Computed values

According to r²SCAN+rVV10, HF/m-WO₃(001) at a coverage of 5.5 HF per nm², starting from the clean surface (simulation cell with a 1.08 nm² cross-section parallel to the surface) (remark: from a provisional projection) has a mean ICOHP per H–O bond, added H with 1 O neighbours of -8.40 eV and a mean ICOBI per H–O bond, added H with 1 O neighbors of 0.65.
According to r²SCAN+rVV10, OH-terminated a-Ta₂O₅ with 6.3 HCl/nm² adsorbed (rearranged structure) (simulation cell with a 1.27 nm² cross-section parallel to the surface) (remark: a rebuilt layer, which a real surface needn't reach; from a provisional projection; one patch of a glass that a learned potential made; the starting surface has a lower form) has a mean ICOHP per H–O bond, added H with 1 O neighbours of -8.74 eV and a mean ICOBI per H–O bond, added H with 1 O neighbors of 0.69.